DFT results

Within HSE06+D3(BJ), TaS2H (R3m) is found to have a calculated widest gap near the Fermi level of 2.727 eV and a calculated gap between filled and empty levels of 2.727 eV.
Within optB88-vdW, a neutral vanadium-on-Cr antisite (14-fold site) in V$_{2}$Cr$_{3}$ intermetallic (I4/mmm, no. 139) (periodic cell with 25 atoms) is found to have a density of states within about 0.4 eV of the Fermi level of 0.867 states/eV per atom.
Within DFT (PBEsol), a (100) slab of praseodymium cuprate (I4/mmm, no. 139) (3.9 Å slab) is found to have a work function of 3.86 eV.
Within DFT (r2SCAN), silver gold gallium antimonide (Ag$_{2}$Au$_{6}$Ga$_{2}$Sb) (Cm, no. 8) (remark: doubtful: it relaxed to a cell whose proportions differ from the given one's by over 8%) is found to have a density of states within about 0.4 eV of the Fermi level of 0.303 states/eV per atom, a highest zone-centre vibration of the computed cell of 181.7 cm⁻¹ and an energy of mixing from Au8Ga2Sb and Ag8Ga2Sb in the C2/m structure of -26.72 meV/atom.
barium strontium magnesium hydride (BaSrMgH$_{6}$) (P3m1, no. 156) was studied in RPA@r2SCAN, where its energy of mixing from Ba2MgH6 and Sr2MgH6 in the P-3m1 structure equals 11.65 meV/atom.
Within DFT (PBEsol), a (100) slab of Cd$_{3}$S$_{2}$Te (Imm2, no. 44) (6.4 Å slab) is found to have an electron affinity of 3.98 eV.
Within rev-vdW-DF2, AlInB$_{6}$N$_{6}$P$_{2}$ (C2, no. 5) is found to have a formation energy of -0.52 eV per atom.
Within DFT (PBEsol), Ga$_{2}$AlN$_{2}$P (P6$_{3}$mc, no. 186) is found to have a formation energy of -0.55 eV per atom.
A (010) slab of Ag$_{2}$Al intermetallic (Cm, no. 8) (7.3 Å slab) was studied in PET-MAD-S 1.6 (machine-learned potential), where its surface energy equals 1.10 J/m².
Within DFT (LDA), a (110) slab of CaNiIn$_{4}$ intermetallic (Cmcm, no. 63) (8.5 Å slab) is found to have a density of states within about 0.2 eV of the Fermi level of 0.651 states/eV per atom.
PdNiCu intermetallic (I4mm, no. 107) was studied in vdW-DF-cx, where its magnetic moment equals 0.21 μB per atom.
Within PET-OMat-S (machine-learned potential), Mg$_{3}$Ir$_{2}$Ag intermetallic (P4/mmm, no. 123) is found to have an elastic constant C44 of 67.59 GPa, a Poisson's ratio (Hill average) of 0.274, a longitudinal speed of sound in a polycrystal of 4.234 km/s, a transverse speed of sound in a polycrystal of 2.362 km/s and an elastic Debye temperature of 309.8 K.
A S$_{As}$ center in chalcopyrite cadmium tin arsenide (on 1 of 20 sublattice sites) was studied in r2SCAN+SOC (remark: doubtful: it includes the strain energy of another functional's geometry), where its substitution energy equals -0.22 eV.
Within hybrid DFT (HSE06), a neutral V$_{Se}$ center (next to 1 Cd and 3 Zn) in CdZn$_{3}$S$_{2}$Se$_{2}$ (R3m, no. 160) (periodic cell with 32 atoms) is found to have a calculated widest gap near the Fermi level of 1.831 eV and a calculated gap between filled and empty levels of 1.831 eV.
A K$_{Ba}$ center in barium strontium arsenide (Ba$_{3}$SrAs) (R-3m, no. 166) (on 1 of 21 sublattice sites) was studied in DFT (r2SCAN), where its density of states within about 0.4 eV of the Fermi level equals 1.005 states/eV per atom.
Within BEEF-vdW, a (10-10) slab of C14 Laves phase TaV$_{2}$ (4.4 Å slab) (remark: doubtful: it includes the strain energy of another functional's geometry) is found to have a surface energy of 2.92 J/m².
The (100) surface of PdAl3 (Pnma) (10.1 Å film) was studied in BEEF-vdW (remark: doubtful: it includes the strain energy of another functional's geometry), where its surface energy equals 1.36 J/m².
Within hybrid DFT (HSE06), In3GaAl2As5P (Cm) is found to have a density of 4.837 g/cm³, a mean distance to the nearest neighbour of 2.471 Å, a lattice constant a of 13.72 Å, a lattice constant b of 4.133 Å, a lattice constant c of 11.71 Å and a β of the conventional cell of 115.3 °.
Mo substituting for S in GaS (R-3m) (1 in 14) was studied in rVV10, where its substitution energy equals 4.97 eV.
A (11-20) slab of CdIn$_{4}$P$_{4}$Se (R3m, no. 160) (8.4 Å slab) was studied in mBEEF (remark: doubtful: it includes the strain energy of another functional's geometry), where its surface energy equals 0.57 J/m².
A Mo$_{In}$ center in indium germanate (I4$_{1}$/amd, no. 141) (on 1 of 8 sublattice sites) was studied in DFT (PBEsol) (remark: doubtful: the moment doesn't fit the electron count, so bands are partly filled on this k-mesh), where its calculated widest gap near the Fermi level equals 1.380 eV and its calculated gap between filled and empty levels equals 0.000 eV. In experiments on undoped In2Ge2O7 (C2/m), the band gap is 4.43 eV.
Hf$_{4}$MoPd intermetallic (P4/mmm, no. 123) was studied in MACE-MPA-0 (machine-learned potential), where its shear modulus (Hill average) equals 41.41 GPa, its Young's modulus (Hill average) equals 112.5 GPa, its elastic constant C11 equals 177.6 GPa, its elastic constant C12 equals 93.85 GPa, its elastic constant C13 equals 116.1 GPa and its elastic constant C33 equals 192.3 GPa.
Ti$_{2}$Mn$_{2}$NiRuAl$_{2}$ (P-4m2, no. 115) was studied in DFT (r2SCAN), where its volume equals 13.5 Å³ per atom.
Within DFT (r2SCAN), a neutral Ag vacancy in BaMgAg (I4/mmm) (30-atom cell) is found to have a density of states within about 0.4 eV of the Fermi level of 0.750 states/eV per atom.
Within HISS+SOC, BaCuBSe$_{3}$ (C2/m, no. 12) is found to have a calculated smallest direct gap of 2.166 eV.
Within hybrid DFT (HSE06), GaB2P3 (P3m1) is found to have a calculated widest gap near the Fermi level of 0.516 eV and a calculated gap between filled and empty levels of 0.516 eV.
Within r2SCAN+D3(BJ)-ATM, WIr$_{2}$Al intermetallic (P4/mmm, no. 123) is found to have a volume of 14.1 Å³ per atom.
A neutral V$_{Ti}$ center (site 2 of 2) in niobium titanium oxide (NbTi$_{3}$O$_{8}$) (C2/m, no. 12) (36-atom supercell, referenced to the pure elements) was studied in DFT (PBEsol), where its formation energy equals 7.11 eV.
A (001) slab of calcium vanadium nitride (Ca$_{3}$VN$_{3}$) (Cmcm, no. 63) (7.5 Å slab) was studied in r2SCAN+D3(BJ), where its electron affinity equals 2.81 eV.
The (100) surface of MgAc2O4 (I4/mmm) (5.9 Å film) was studied in r2SCAN+D4, where its electron affinity equals 1.69 eV.
A neutral Mn$_{i}$ center in MnSn$_{4}$ intermetallic (Fmmm, no. 69) (supercell of 30 atoms, under manganese-rich conditions) was studied in DFT (r2SCAN) (remark: doubtful: it includes the strain energy of another functional's geometry), where its formation energy equals 0.14 eV.
Nb substituting for Hf (site 2 of 4) in Hf4S5Se3 (P3m1) (1 in 12) was studied in r2SCAN+rVV10, where its substitution energy equals 2.28 eV.